Sb3TeSe2 (space group P-3m1, #164) / LDA (remark: doubtful: it includes the strain energy of another functional's geometry) / energy of formation -0.15 eV/atom
Sn2Si5 (space group R3m, #160) / PBE / energy of formation 0.19 eV/atom
AgSb2Au (space group Cmmm) / PBE / energy of formation 0.24 eV/atom
Hg2AsBr (space group R3m, #160) / PBE+D3(BJ) / energy of formation -0.13 eV/atom
titanium(II) oxide (TiO) (space group P-62m, #189) / SCAN (remark: doubtful: it includes the strain energy of another functional's geometry) / energy of formation -2.86 eV/atom; vs lab value: TiO (phase not stated): formation enthalpy -542.7 kJ/mol, or -2.812 eV/atom (298.15 K)
magnesium zirconium trioxide (MgZrO3) (space group R3c, #161) / SevenNet-0+D3(BJ) (machine-learned potential) / energy of formation -3.16 eV/atom
NiRu (space group P4/mmm) / MACE-MPA-0 (machine-learned potential) / energy of formation 0.18 eV/atom
MoTiC2 (space group P3m1, #156) / PBE (remark: doubtful: it includes the strain energy of another functional's geometry) / energy of formation -0.11 eV/atom